First-principles data

Within rev-vdW-DF2, the reaction Ru(CH3NC(CH3)NCH2)(Me-amd)(CO)2* → Ru(Me-amd)(CO)2* + CH3NC(CH3)NCH2* on Al/Ru-terminated RuAl(110) (Me-amd: N,N'-dimethylacetamidinate) (remark: the barrier may be far too high, as the path may not begin at the reactant's lowest pose) is found to have a Ru-N distance in the transition state (breaking bond) of 3.28 Å, a magnitude of the transition state's imaginary frequency (rigid slab) of 60 cm-1, a net Bader charge on the adsorbate in the transition state of -2.04 e and a zero-point correction to the forward barrier of 0.03 eV.